DFT results

| Crystal | System | Functional | Remark | Result |
|---|---|---|---|---|
| SiOCH, modeled as methylated amorphous SiO<sub>2</sub> with 2.8 Si-CH<sub>3</sub> and 1.4 OH per nm² | reaction OH* + Hacac → acac* + H2O (Hacac = acetylacetone (enol)), supercell area 1.45 nm², p<sub>gas</sub> = 10 Pa | transition-state theory on optB88-vdW//r2SCAN+rVV10 | r2SCAN+rVV10 missed its lab check on sticking probabilities; a higher saddle may lie on the way; a lower path may exist; one patch of a glass that a learned potential made; the slab may have a lower form | log₁₀ of the net reaction rate per surface site (s⁻¹) at 150 °C, side reactions ignored -7.0; log₁₀ of the net reaction rate per surface site (s⁻¹) at 250 °C, side reactions ignored -5.9; log₁₀ of the net reaction rate per surface site (s⁻¹) at 350 °C, side reactions ignored -5.1; log₁₀ of the net reaction rate per surface site (s⁻¹) at 450 °C, side reactions ignored -4.6 |
| amorphous Si<sub>3</sub>N<sub>4</sub> with surface densities of 4.3 NH<sub>2</sub> and 4.3 NH per nm² | reaction Mo(CO)6 → Mo(CO)5* + CO at a full inhibitor layer of butylamine (bound by BuNH2 → C4H11N*; 1.7 per nm²), supercell area 1.16 nm², p<sub>gas</sub> = 10 Pa | transition-state theory on optB88-vdW//r2SCAN+rVV10 | not checked against measurements; its edge-sharing tetrahedra may be unusually reactive; one patch of a glass that a learned potential made; the reference layer relaxed to a lower form; the slab has a lower form; with estimated vibrations | log₁₀ of the net reaction rate per surface site (s⁻¹) at 150 °C, side reactions ignored -3.9; log₁₀ of the net reaction rate per surface site (s⁻¹) at 250 °C, side reactions ignored -3.2; log₁₀ of the net reaction rate per surface site (s⁻¹) at 350 °C, side reactions ignored -2.6 |